First-principles data

Crystal	Symmetry	Functional	Result	expt.
SrNi2P4	Fddd, no. 70	DFT (r2SCAN)	volume per atom 16.7 Å³ per atom	-
SrZnGe2	Cmcm, no. 63	the RPA on the bulk modulus (on r2SCAN's orbitals)	bulk modulus K calculated within the RPA 57.8 GPa	-
MnAl2O4 spinel	Fd-3m, no. 227	r2SCAN+U	density 4.15 g/cm^3; energy relative to the most stable decomposition products -35 meV atom⁻¹	density 4.03 g/cm³ (galaxite)
ThSi	Pnma, no. 62	DFT (r2SCAN)	modulus of elasticity in shear 38 GPa; E 101 GPa	-